First-principles data

compound	space group	system	functional	remark	closest iron–phosphorus distance, charge state +2 [Å]	closest iron–phosphorus distance, charge state +1 [Å]	closest iron–phosphorus distance, charge state 0 [Å]
InAlP2	P-4m2	interstitial Fe	DD-RSH-CAM	this charge state isn't settled	2.42	2.31	2.38